First-principles data

compound, symmetry, method, result
OsAsP, Pmn2₁, r2SCAN, ΔHf -0.44 eV/atom
Ta₈Ir₈Sr₃Ba₁₂KO₄₈, F4̄3m, r2SCAN, calculated band-gap energy 0.00 eV